(110)-oriented MgTaN2 surface [P4/mmm, No. 123], 4.4 Å thick layer; DFT (PBEsol); vacuum work function: 2.51 eV
MgPdO2 [R-3m, No. 166]; r2SCAN meta-GGA; density of electronic states g(E) within roughly 0.2 eV on either side of the Fermi level: 1.286 states/eV per atom; mean Fermi velocity ⟨vF⟩: 1.559 10⁵ m/s
AgCuSnSe3 [Cm], (010) surface, 6.2 Å film; DFT (PBE); conduction band minimum below the vacuum level: 4.84 eV
rock-salt AgCl [Fm-3m], (001) surface, 21.8 Å film; r2SCAN meta-GGA (remark: doubtful: it includes the strain energy of another functional's geometry); E_surf: 0.19 J/m2